First-principles data

| formula | space group | experiment | theory | energy of formation [eV/atom] |
|---|---|---|---|---|
| Mn4AsF5 | #5 | - | r2SCAN+U | -2.17 |
| BeFe4P | #164 | - | r²SCAN | -0.08 |
| ScPtP | F-43m | - | r2SCAN+rVV10 | -1.22 |
| Ni2Cu3S12 | #10 | - | r2SCAN+rVV10 | -0.23 |
| SnPtI6 | #146 | - | r2SCAN+rVV10 | -0.29 |
| Ga6IrRe | #31 | - | r²SCAN | -0.32 |
| OsRb2O4 | #12 | - | GGA-PBE | -1.40 |
| titanium(III) chloride | #12 | TiCl3 (phase not stated): formation enthalpy -172.3 kcal/mol (298 K, reduction equilibria) | r2SCAN+U+rVV10 | -1.89 |
| SnKSb | #186 | - | GGA-PBE | -0.35 |
| Pb2K2TeSe2 | #15 | - | r2SCAN+rVV10 | -0.86 |
| In2NaKTe4 | #82 | - | r2SCAN+rVV10 | -0.74 |
| AuCoTe4 | #10 | - | r²SCAN | -0.12 |